Calculated properties

[Zr(C$_6$H$_4$NO$_2$)(OH)(H$_2$O)$_5$]²⁺ dissolved in water (dodecahedral, singlet, ligand bound by 1 carboxyl O and 1 ring N; ligand, in any protonation state: picolinate) was studied in B3LYP-D4/C-PCM with no outer waters, where its Zr–O(carboxyl) bond length equals 2.111 angstrom, its Zr–N(ring) distance equals 2.422 angstrom, its d(Zr–OH) equals 1.979 angstrom, its min. Zr–water bond length equals 2.281 angstrom and its largest Zr–O$_w$ bond distance equals 2.357 angstrom.